Simulation summary

AlB$_2$P$_3$ (#156), (11$\bar{2}$0) face, t$_{film}$ = 3.4 Å by PBE -> E$_{surf}$ 0.6 J m⁻²
LaH3 (Fm-3m), (110) surface, 9.7 Å film by PET-OMat-S (machine-learned potential) -> E$_{surf}$ 0.8 J m⁻²
Cu (#225), (111) face, t$_{film}$ = 8.3 Å by RPBE -> E$_{surf}$ 1.4 J m⁻²; vs experiment: Cu (Fm-3m): mean surface energy 1.7 J/m² (solid-vapor)
CsCl-type AgLi (#221), (110) face, t$_{film}$ = 6.7 Å by r2SCAN (remark: doubtful: it includes the strain energy of another functional's geometry) -> E$_{surf}$ 0.7 J m⁻²
Na6ZnSn2 (C2/m), (010) surface, 10.9 Å film by PBEsol -> E$_{surf}$ 0.4 J m⁻²
rutile VO2 (P42/mnm), (100) surface, 4.6 Å film by SevenNet-l3i5 (machine-learned potential) -> E$_{surf}$ 0.9 J m⁻²
GaInAsSb (#156), (11$\bar{2}$0) face, t$_{film}$ = 8.6 Å by PBEsol -> E$_{surf}$ 0.3 J m⁻²
Zn$_2$CaAsSb (#156), (11$\bar{2}$0) face, t$_{film}$ = 8.5 Å by PW91 (remark: doubtful: it includes the strain energy of another functional's geometry) -> E$_{surf}$ 0.5 J m⁻²
RuTi (Pm-3m), (110) surface, 8.6 Å film by PBEsol (remark: doubtful: it includes the strain energy of another functional's geometry) -> E$_{surf}$ 2.8 J m⁻²
CaC2-type LaC$_2$, (001) face, t$_{film}$ = 13.1 Å by PBEsol -> E$_{surf}$ 0.9 J m⁻²
FeSi-type RuSi (#198), (001) face, t$_{film}$ = 9.3 Å by r2SCAN -> E$_{surf}$ 2.3 J m⁻²
cobalt palladium germanide (CoPdGe) (#129), (100) face, t$_{film}$ = 5.4 Å by r2SCAN (remark: doubtful: it includes the strain energy of another functional's geometry) -> E$_{surf}$ 1.6 J m⁻²
PdPtGeSi (#31), (100) face, t$_{film}$ = 7.1 Å by PW91 (remark: doubtful: it includes the strain energy of another functional's geometry) -> E$_{surf}$ 1.2 J m⁻²
B27 TiSi, (010) face, t$_{film}$ = 7.2 Å by PET-OMAD-S (machine-learned potential) -> E$_{surf}$ 2.1 J m⁻²
α-HGaO2 (Pnma), (010) surface, 6.0 Å film by PBEsol -> E$_{surf}$ 1.1 J m⁻²
VZn$_3$ intermetallic (#221), (111) face, t$_{film}$ = 4.3 Å by SevenNet-0 (machine-learned potential) -> E$_{surf}$ 1.1 J m⁻²
GaBAsSb (#160), (11$\bar{2}$0) face, t$_{film}$ = 5.7 Å by LDA -> E$_{surf}$ 1.0 J m⁻²
Zr$_2$IrAuSn$_2$ intermetallic (#160), (11$\bar{2}$0) face, t$_{film}$ = 4.5 Å by r2SCAN (remark: doubtful: it includes the strain energy of another functional's geometry) -> E$_{surf}$ 1.6 J m⁻²
Co$_2$PdNi$_2$ intermetallic (#107), (110) face, t$_{film}$ = 5.3 Å by vdW-DF-cx (remark: doubtful: it includes the strain energy of another functional's geometry) -> E$_{surf}$ 2.7 J m⁻²
Ni$_2$LuB$_2$C (#139), (100) face, t$_{film}$ = 5.1 Å by PET-OMat-S (machine-learned potential) -> E$_{surf}$ 2.1 J m⁻²
ZnSnN2 (R3m), (11-20) surface, 3.4 Å film by PBE -> E$_{surf}$ 0.9 J m⁻²
sodium carbide (NaC) (#142), (110) face, t$_{film}$ = 12.0 Å by PET-OMat-S (machine-learned potential) -> E$_{surf}$ 0.4 J m⁻²
TiSc$_2$SiO$_7$ (#8), (010) face, t$_{film}$ = 8.8 Å by PBE -> E$_{surf}$ 1.1 J m⁻²
hafnium zirconium selenide (HfZrSe$_4$) (#166), (11$\bar{2}$0) face, t$_{film}$ = 7.4 Å by PBEsol -> E$_{surf}$ 0.4 J m⁻²
scandium cobalt silicide (ScCo$_2$Si$_2$) (#139), (100) face, t$_{film}$ = 7.5 Å by LDA (remark: doubtful: it includes the strain energy of another functional's geometry) -> E$_{surf}$ 2.7 J m⁻²
La$_2$SO$_6$ (#15), (001) face, t$_{film}$ = 4.0 Å by MACE-MPA-0 (machine-learned potential) -> E$_{surf}$ 0.8 J m⁻²
monoclinic NbYO$_4$, (010) face, t$_{film}$ = 5.5 Å by SevenNet-l3i5 (machine-learned potential) -> E$_{surf}$ 1.0 J m⁻²
zirconium tungsten titanium carbide (ZrWTi$_2$C$_4$) (#166), (11$\bar{2}$0) face, t$_{film}$ = 4.7 Å by r²SCAN+rVV10 (remark: doubtful: it includes the strain energy of another functional's geometry) -> E$_{surf}$ 3.7 J m⁻²
titanium molybdenum nitride (TiMoN) (#109), (110) face, t$_{film}$ = 5.9 Å by PBE (remark: doubtful: it includes the strain energy of another functional's geometry) -> E$_{surf}$ 2.8 J m⁻²
Ge$_5$C$_3$ (#8), (010) face, t$_{film}$ = 5.0 Å by PET-OMat-S (machine-learned potential) -> E$_{surf}$ 0.3 J m⁻²
Cd3Zn2S3Se2 (R3m), (11-20) surface, 6.1 Å film by PET-OMAD-S (machine-learned potential) -> E$_{surf}$ 0.4 J m⁻²
YIr2Si2 (I4/mmm), (100) surface, 10.0 Å film by PET-OMat-S (machine-learned potential) -> E$_{surf}$ 2.0 J m⁻²